DFT results

Crystal & System & Theory & Remark & Smaller reactive Ru-C separation at the transition state [angstrom] & Longer reacting Ru–C bond distance at the saddle point [angstrom] \\
\hline
clean (0001) surface of ruthenium & reaction Ru(chd)(CO)3 → Ru(chd)(CO)2* + CO* (Ru(chd)(CO)3 = tricarbonyl(1,3-cyclohexadiene)ruthenium) at a full inhibitor layer of pyridine (bound by pyridine → pyridine*; 2.5 per nm²), supercell area of 1.57 nm² & r2SCAN+rVV10 & the inhibitors move aside, over an unknown barrier & 1.87 & 2.77 \\